First-principles data

Calculations on a Ga atom (bonded to 4 O; 3.76 Å from the defect) at an O vacancy (charge 0; the missing O was bonded to 1 In, 1 Ga and 2 Zn; nearest metals Ga at 1.7 Å, Zn at 1.7 Å, In at 2.6 Å, Zn at 2.8 Å and Ga at 3.7 Å) in a-InGaZnO4 (cooling rate 3 K/ps) with LAK on r2SCAN geometries (remark: such values missed their lab check; a learned potential made the glass) yield a ⁷¹Ga quadrupolar coupling constant C_Q of 28.2 MHz.